## Hf2AuB2 (space group Cmmm)
r²SCAN results
reflectance trough wavelength: 440 nm
reflectance at the dip: 35 %

## Nb2CSe2 (space group R-3m, No. 166)
r2SCAN+rVV10 results
reflectance trough wavelength: 530 nm
reflectance at the dip: 35 %

## NdNi2Bi2 (space group P4/nmm, No. 129)
r²SCAN results
reflectance trough wavelength: 420 nm
reflectance at the dip: 41 %

## Hf3Co2Zn3 (space group P-62m, No. 189)
r²SCAN results
reflectance trough wavelength: 400 nm
reflectance at the dip: 48 %

## YCu2P2 (space group P-3m1, No. 164)
r²SCAN results
reflectance trough wavelength: 480 nm
reflectance at the dip: 28 %

## Ba2Ag5Ga4 (space group C2/m, No. 12)
r²SCAN results
reflectance trough wavelength: 660 nm
reflectance at the dip: 55 %

## La5AgAu4 (space group P4/mmm, No. 123)
r²SCAN results
reflectance trough wavelength: 700 nm
reflectance at the dip: 55 %

## Pt2Zn3In2 (space group P63/mmc, No. 194)
r²SCAN results
reflectance trough wavelength: 430 nm
reflectance at the dip: 38 %

## La2ScMg6 (space group P6/mmm, No. 191)
r²SCAN results
reflectance trough wavelength: 630 nm
reflectance at the dip: 64 %

## Ca4Ag2ZnIn (space group R-3m)
r²SCAN results
reflectance trough wavelength: 550 nm
reflectance at the dip: 29 %

## ZrTi2Pd3 (space group P4/mmm, No. 123)
r²SCAN results
reflectance trough wavelength: 440 nm
reflectance at the dip: 41 %

## Ba2PtIn3 (space group Cm)
r²SCAN results
reflectance trough wavelength: 460 nm
reflectance at the dip: 45 %

## La2AgAl4Ge3 (space group P-4m2, No. 115)
r²SCAN results
reflectance trough wavelength: 440 nm
reflectance at the dip: 54 %

## Heusler LiIrGa2
r²SCAN results
reflectance trough wavelength: 560 nm
reflectance at the dip: 36 %

## Mg4InSn5 (space group P4/mmm, No. 123)
r²SCAN results
reflectance trough wavelength: 650 nm
reflectance at the dip: 76 %

## La4PtPS2 (space group P2/m, No. 10)
r2SCAN+rVV10 results
reflectance trough wavelength: 600 nm
reflectance at the dip: 17 %